When the (1 1 0) surface of zinc-blende Si0.5Ge0.5 (11.8-Å-thick slab passivated with hydrogen) is calculated with HSE06@PBE, the calculated energy band gap is 1.58 eV. As measured, Si0.5Ge0.5 (alloy, amorphous) has an optical gap of 1.43 eV (film, hydrogenated a-Si,Ge:H, about 50 at.% Ge, magnetron sputtered, Tauc plot).
When K5NaSb2O8 (P2) is calculated with PBE (remark: doubtful: it includes the strain energy of another functional's geometry), the heat of formation is -1.45 eV per atom.
When Zn_Mg in Mg2GaAl3O8 (C2/m) (1 in every 4 substituted) is calculated with PW91 (remark: doubtful: it includes the strain energy of another functional's geometry), the ΔE_sub is 2.87 eV.
When the (11-20) surface of ScCdInO4 (R3m) (thickness t = 8.5 Å) is calculated with LDA, the conduction band minimum below the vacuum level is 4.16 eV.
We ran PBE on Sn2GeSi (P3m1) and found that its heat of formation is 0.19 eV per atom.
We ran PBE+D3(BJ) on the (11-20) surface of Ga2AlPAs2 (P3m1) (thickness t = 4.0 Å) and found that its conduction band minimum below the vacuum level is 3.51 eV.
We ran PBE on the (1 1 0) surface of MnFePtGa (F-43m) (thickness t = 4.2 Å) and found that its E_vac − EF is 4.39 eV.
When Cl_Se (next to 6 Sb) in BiSb3Se3Te3 (Cm) (1 in every 9 substituted) is calculated with revPBE+D3(BJ), the calculated HOMO-LUMO gap is 0.000 eV.
When Mg2GeSiO6 (R3) is calculated with PBEsol, the lattice constant a is 4.860 Å and the cell parameter along the c axis is 13.64 Å.
When a sheet of Bi3SbTe6 (Cm) (2L) is calculated with PBE+D3, the calculated smallest direct gap is 0.581 eV.
We ran PBEsol on Mg_Al in B1 aluminium nitride (1 in every 27 substituted) (remark: doubtful: the moment doesn't fit the electron count, so bands are partly filled on this k-mesh) and found that its total spin moment ms of the cell is 0.612 μ_B and its maximum local spin moment is 0.022 μ_B.
We ran LDA on CoRuNi3Si10 (Imm2) and found that its DOS near EF (about ±0.4 eV) is 0.228 states/eV per atom and its Co2Ni3Si10–Ru2Ni3Si10 mixing energy (Immm endmembers as reference) is 0.280 meV atom⁻¹.
We ran PBE on the (0 0 1) surface of PdAu2 (Cmcm) (thickness t = 6.2 Å) and found that its ⟨dNN⟩ is 2.853 Å, its vertical distance between the film's topmost and bottommost nuclei is 4.099 Å and its shortest interatomic distance is 2.840 Å.
When a sheet of SnGeSb4Te8 (Cm) (1 layer) is calculated with PBE+D3(BJ), the ⟨dNN⟩ is 2.964 Å, the separation of the outermost nuclei along the surface normal is 11.22 Å, the lattice constant a is 4.233 Å and the cell parameter along the b axis is 7.339 Å.
When the (0001) surface of ilmenite-type magnesium metastannate (thickness t = 19.0 Å) is calculated with PBE, the ⟨dNN⟩ is 2.037 Å, the vertical distance between the film's topmost and bottommost nuclei is 17.17 Å and the shortest interatomic distance is 1.913 Å.
When the (11-20) surface of CuPt-ordered GaP0.5As0.5 (thickness t = 6.0 Å) is calculated with PBE+D3(BJ), the conduction band minimum below the vacuum level is 4.78 eV.